First-principles data

We ran r²SCAN+D3(BJ)-ATM on the TaNbWSi₆ (110) surface in Fmm2 (film thickness 8.0 Å) and found that its vacuum work function is 4.80 eV.
When the LaCuNiGe₂ (100) surface in P4/nmm (film thickness 4.2 Å) is calculated with DFT (LDA), the vacuum work function is 3.23 eV.
We ran AM05 on the Ta₅RhPt₄ (110) surface in P4/mmm (film thickness 7.9 Å) and found that its vacuum work function is 4.20 eV.
We ran hybrid DFT (HSE06) on the TaNb₆Co₆ (101̄1) surface in R3̄m (film thickness 8.4 Å) and found that its vacuum work function is 4.13 eV.
We ran DFT (r2SCAN) on the (100) surface of W6Mo in Fmmm (7.9 Å film) and found that its vacuum work function is 4.31 eV.
We ran v2-sregTM on the (110) surface of TiNiSb in F-43m (10.4 Å film) and found that its vacuum work function is 4.44 eV.
We ran DFT (r2SCAN) on the Rh₄Co (101̄1) surface in R3̄m (film thickness 9.2 Å) (remark: doubtful) and found that its vacuum work function is 4.71 eV.
We ran DFT (r2SCAN) on the V₃Mo (001) surface in Cmcm (film thickness 4.3 Å) and found that its vacuum work function is 4.68 eV.
When the fluorite-type SmH₂ (111) surface (film thickness 9.4 Å) is calculated with DFT (r2SCAN), the vacuum work function is 2.88 eV.
We ran rev-vdW-DF2 on the (001) surface of LaIr4B4 in P42/n (5.9 Å film) and found that its vacuum work function is 4.57 eV.
We ran DFT (LDA) on the (11-20) surface of Ti4CuGaN2 in P-6m2 (7.4 Å film) and found that its vacuum work function is 3.26 eV.
When the (100) surface of MgPtGa3 in I4mm (5.7 Å film) is calculated with DFT (PBEsol), the vacuum work function is 4.09 eV.
We ran hybrid DFT (HSE06) on the BaIr₂GaSn (100) surface in P4/nmm (film thickness 6.6 Å) and found that its vacuum work function is 3.54 eV.
When the VMo₈ (110) surface in I4/mmm (film thickness 13.2 Å) is calculated with hybrid DFT (HSE06), the vacuum work function is 4.55 eV.
When an isolated sheet of TiBi in P4/nmm (1 ML) is calculated with r²SCAN+D3(BJ) (remark: doubtful), the vacuum work function is 4.34 eV.
When the Ta₂N (101̄1) surface in P3̄1m (film thickness 6.7 Å) is calculated with hybrid DFT (HSE06), the vacuum work function is 3.58 eV.
We ran DFT (PBEsol) on a (001)-oriented slab of Hf₂PtAu (slab thickness of about 13 Å, indexed in the ordered cell, Hf atoms nearest the surface replaced with Ti) and found that its vacuum work function is 3.75 eV.
When the Ba₂Pt₆GeAs (112̄0) surface in R3̄m (film thickness 13.4 Å) is calculated with DFT (PBEsol), the vacuum work function is 4.33 eV.
When the Ti₂CSb (112̄0) surface in R3̄m (film thickness 8.0 Å) is calculated with HISS, the vacuum work function is 4.04 eV.
When the (0001) surface of Co3Zn2Ge2 in R-3m (6.4 Å film) is calculated with DFT (r2SCAN), the vacuum work function is 3.90 eV.
We ran DFT (LDA) on the ScCu₄P₂ (112̄0) surface in R3̄m (film thickness 9.8 Å) and found that its vacuum work function is 4.72 eV.
When the MgPtPdAl (110) surface in F4̄3m (film thickness 4.4 Å) is calculated with HISS, the vacuum work function is 4.26 eV.
When the (101) surface of Sc2ZrCo3 in P4/mmm (11.8 Å film) is calculated with hybrid DFT (HSE06), the vacuum work function is 3.49 eV.
We ran DFT (PBEsol) on the Co₂NiAg (110) surface in P4mm (film thickness 3.7 Å) and found that its vacuum work function is 4.78 eV.